Simulation summary

r²SCAN predicts that interstitial Cu at the Frank partial of vacancy type in Si (Fd-3m) (Burgers vector 1/3⟨111⟩, line along ⟨110⟩, fault plane (111), core structure: 5/7 ring, with every atom fourfold, one defect per 15.4 Å of line) has a nearest-neighbor distance of Cu at the dislocation core, charge state +1 of 2.28 Å, a q_Löwdin(Cu) at the dislocation core, defect charge q = +1 of 0.78 e, a lowest-energy site to core center distance (q = +1) of 1.8 Å and an excess Voronoi volume of its most stable site in the clean dislocation core, for charge state +1 of 2.8 %.